crystal  symmetry  theory  high-frequency dielectric constant ε∞ used in the polaron model
Hg₃Cd₅As₄Br₄  P2/m, No. 10  perturbation theory for the dielectric response (r2SCAN)  6.94